{"compound": "the reaction cyclo[CH(O)CHCHCHCH]* → cyclo[CCHCH(O)CHCH]* + H* on Rh(100)", "method": "harmonic transition-state theory on r²SCAN+rVV10//rev-vdW-DF2", "remark": "the same calculation in rev-vdW-DF2 missed its lab check on barriers", "log10(k_1/s⁻¹), forward step, T = 200 °C": 5.4, "log10(k_1/s⁻¹), forward step, T = 300 °C": 6.8, "log10(k_1/s⁻¹), forward step, T = 400 °C": 7.8, "log10 of the reverse rate constant in s⁻¹ at 300 °C, per site at unit coverages": 8.6}
{"compound": "reaction Ru(C6H6)(chd)* + O* → Ru(cyclo[CCHCHCHCHCH])(chd)* + OH* on Ru(10-15) precovered with 5.9 O per nm²", "system": "1.69 nm² cell, chd: 1,3-cyclohexadiene", "method": "harmonic transition-state theory on rev-vdW-DF2", "remark": "this method missed its lab check on clean surfaces' barriers; the layer rearranges into a higher form than its reference, and a lower one may exist; an adsorbate's ring lies on the surface, and has nearly left its metal; the search may have missed a lower arrangement of the layer; may be too fast, as any rise to the separated fragments isn't counted", "base-10 logarithm of the per-site forward rate constant in s⁻¹ at 200 °C and unit coverages": 1.1, "base-10 logarithm of the per-site forward rate constant in s⁻¹ at 300 °C and unit coverages": 3.2, "base-10 logarithm of the per-site forward rate constant in s⁻¹ at 400 °C and unit coverages": 4.7}
{"compound": "CH3CH2OH(ads) → CH2CH2OH(ads) + H(ads) on Ir(111) at a CH2CHCH2 precoverage of 2.9 nm⁻²", "system": "A = 1.03 nm²", "method": "harmonic transition-state theory on RPBE//rev-vdW-DF2", "remark": "the reactant is unbound in this method, so this means little", "log10(k_1/s⁻¹), forward step, T = 200 °C": -5.3, "log10(k_1/s⁻¹), forward step, T = 300 °C": -2.4, "log10(k_1/s⁻¹), forward step, T = 400 °C": -0.4}
{"compound": "SiH(CH3)3(ads) → Si(CH3)3(ads) + H(ads) on Mo(110) at a N(CH3)2 precoverage of 4.5 nm⁻²", "system": "A = 1.12 nm²", "method": "harmonic transition-state theory on RPBE//rev-vdW-DF2", "remark": "the layer rearranges into a higher form than its reference, and a lower one may exist; may be too fast, as any rise to the separated fragments isn't counted; the reactant is unbound in this method, so this means little", "log10(k_1/s⁻¹), forward step, T = 200 °C": -18.7, "log10(k_1/s⁻¹), forward step, T = 300 °C": -13.6, "log10(k_1/s⁻¹), forward step, T = 400 °C": -10.1}